{"formula": "interstitial H near the interface of amorphous Al2O3 on β-Ga2O3(-201)", "case": "4.0 Å into the β-Ga2O3 from interface 2, bonded to 1 O at charge +1, bonded to 2 Ga at charge -1", "xc": "HISS", "remark": "one site in one model; the same calculation in HSE06 missed its lab check", "transition level above valence band of β-Ga2O3 (+1/-1) [eV]": 5.07}